First-principles data

[TM] tetragonal CoGa2(100) surface (I4/mmm), 7.9 Å thick layer (remark: doubtful: it includes the strain energy of another functional's geometry): specific surface energy = 1.66 J/m2